Computed values

Within r2SCAN on r2SCAN+rVV10 geometries, an O atom (in AlCl3HHfO2; bonded to H and Al; accepting an H bond from O) of the adsorbed product of the step Al-O-H* + HfCl4 → Al-O-HfCl3* + HCl (earlier: AlMe3 monomer binds at O-H and loses Me as CH4, then H2O replaces the grafted group's Me with OH, releasing CH4 (twice)) on SiO2(101) (α-cristobalite, single SiOH: 4.9 nm⁻²) (coverage 0.61 per nm²) (remark: the product may have lower forms) is found to have an O Bader charge (ground state) of -1.44 e, a final-state Bader charge of O, including the core-hole charge of -0.80 e and an extra electrons in the adsorbate's Bader volumes with the core hole relative to the ground state (overestimate of charge transfer) of 0.11.